Within BEEF-vdW, LaZrScSi [Amm2] (1 + 1 superlattice) is found to have a calculated VBM–CBM gap of 0.00 eV.

NbCuNi [Pma2] (2 + 2 superlattice) was studied in DFT (LDA) (remark: doubtful: it includes the strain energy of another functional's geometry), where its enthalpy of formation equals -0.04 eV/atom.

BaSrMgZnSi2 [Pmm2] (1 + 1 superlattice) was studied in hybrid DFT (HSE06) (remark: doubtful: it includes the strain energy of another functional's geometry), where its enthalpy of formation equals -0.40 eV/atom.

Within AM05, MoFePt2 [P4/mmm] (remark: doubtful: it includes the strain energy of another functional's geometry) is found to have an enthalpy of formation of -0.27 eV/atom.